crystal, case, method, remark, result
one additional F atom incorporated in an amorphous Ta₂N matrix, avg. across cells, r²SCAN, "not checked against measurements; a cell of the glass isn't fully settled; a most stable site has a host atom moved to another place, and a lower one may have been missed; a learned potential made the glass", zero-point correction to the solution energy at the most stable site (from F2 gas) 0.02 eV; zero-point correction to the activation energy of diffusion 0.00 eV
one additional F atom incorporated in an amorphous TiN matrix, avg. across cells, r²SCAN, "not checked against measurements; a cell of the glass isn't fully settled; a most stable site has a host atom moved to another place, and a lower one may have been missed; a learned potential made the glass", zero-point correction to the solution energy at the most stable site (from F2 gas) 0.02 eV; zero-point correction to the activation energy of diffusion 0.01 eV
an extra Cl atom in amorphous WN, mean over cells, r²SCAN, "not checked against measurements; a most stable site has a host atom moved to another place, and a lower one may have been missed; the glass itself settled at a site, which makes this unsure; a learned potential made the glass", zero-point correction to the solution energy at the most stable site (from Cl2 gas) 0.03 eV
one additional O atom incorporated in an amorphous W₂C matrix, avg. across cells, r²SCAN, not checked against measurements; a learned potential made the glass, zero-point correction to the solution energy at the most stable site (from triplet O2 gas) 0.04 eV
an extra F atom in amorphous TaN, mean over cells, r²SCAN, not checked against measurements; a learned potential made the glass, zero-point correction to the solution energy at the most stable site (from F2 gas) 0.03 eV
one additional H atom incorporated in an amorphous TiN matrix, avg. across cells, r²SCAN, not checked against measurements; a learned potential made the glass, zero-point correction to the solution energy at the most stable site (from H2 gas) 0.09 eV; zero-point correction to the activation energy of permeation (from H2 gas) 0.02 eV; zero-point correction to the activation energy of diffusion -0.08 eV
one additional N atom incorporated in an amorphous Ti₄₂Si₈N₅₀ matrix, avg. across cells, r²SCAN, "not checked against measurements; the glass itself settled at a site, which makes this unsure; a most stable site has a host atom moved to another place, and a lower one may have been missed; a learned potential made the glass", zero-point correction to the solution energy at the most stable site (from N2 gas) 0.02 eV
an extra O atom in amorphous Ru70Ta30, mean over cells, r²SCAN, "not checked against measurements; a most stable site has a host atom moved to another place, and a lower one may have been missed; a learned potential made the glass", zero-point correction to the solution energy at the most stable site (from triplet O2 gas) 0.03 eV; zero-point correction to the activation energy of diffusion -0.01 eV
an extra O atom in amorphous Ta4N5, mean over cells, r²SCAN, "not checked against measurements; a most stable site has a host atom moved to another place, and a lower one may have been missed; a learned potential made the glass", zero-point correction to the solution energy at the most stable site (from triplet O2 gas) 0.03 eV